compound & space group & system & theory & density of states within about 0.2 eV of the Fermi level [states/eV per atom] \\
\hline
BaIn2Ir & Cmcm & +1% biaxial strain in the (001) plane, other dimensions held & r2SCAN & 0.485 \\